First-principles data

r2SCAN meta-GGA predicts that SnIrRhLaP (P4/nmm) has a B0 of 153 GPa. r2SCAN+rVV10 gives KN2SO2F5 (P2_1/m) a mass density of 2.70 g/cm3. r2SCAN+rVV10 shifted to the HSE06 gap predicts that Ba2AgLiBr6 (P2_1/c) has a refractive index for 589 nm light polarised at an angle of 19° to the a-axis of 1.92, a n (λ = 589 nm, E at 52° to c) of 1.94 and a refractive index nb at 589 nm of 1.95. r2SCAN meta-GGA gives PdPtAu6 (P4/mmm) a density of states at the Fermi level with spin-orbit coupling of 0.39 per eV per atom. r2SCAN meta-GGA predicts that Rb2EuGaSi4O12 (C2/c) has an electric field gradient Vzz at Ga of 2.38 ×10²¹ V/m², a Ga-site field-gradient asymmetry parameter of 0.57, an abs(CQ) for Ga of 9.84 MHz and a Ga NQR frequency ν_NQR (highest line) of 5.18 MHz. r2SCAN+U shifted to the HSE06 gap gives MnPb2TeO6 (Fm-3m) a direct contribution to the absorption coefficient at 589 nm of 0.00 per μm and a photovoltaic efficiency limit of a 0.5 μm film from direct optical transitions of 3.1 %. r2SCAN meta-GGA gives Mg2Pd2Si (C2/c) an electric field gradient Vzz at Mg of 1.13 ×10²¹ V/m², a Mg-site field-gradient asymmetry parameter of 0.95, an abs(CQ) for Mg of 5.41 MHz, a Mg NQR frequency ν_NQR (highest line) of 1.44 MHz, an electric field gradient Vzz at Pd of -11.5 ×10²¹ V/m² and a Pd-site field-gradient asymmetry parameter of 0.42. r2SCAN meta-GGA predicts that Ga2ZnSr6 (Immm) has a cell volume per atom of 38.6 Å³/atom. r2SCAN+SOC gives MnK2GeTe4 (I-42m) a MAE per unit volume of -0.33 MJ/m³ and a MAE of -0.53 meV per magnetic atom. r2SCAN meta-GGA predicts that La2ScSi2 (P4/mbm) has a La 5d projected DOS at the Fermi level (states/eV per La atom) of 0.67, a La 4f projected DOS at the Fermi level (states/eV per La atom) of 0.061, a Sc 3d projected DOS at the Fermi level (states/eV per Sc atom) of 1.02 and a Si 3p projected DOS at the Fermi level (states/eV per Si atom) of 0.16. r2SCAN+U predicts that RhFeSr3O7 (I4mm) has a NN Fe–O separation of 1.93 angstrom, a NN Rh–O separation of 1.93 angstrom and a NN Sr–O separation of 2.44 angstrom. r2SCAN meta-GGA gives CuPt2Pd6 (C2/m) an imaginary part of the interband dielectric function at 3 eV of 9.3 and an imaginary part of the interband dielectric function at 5 eV of 4.9.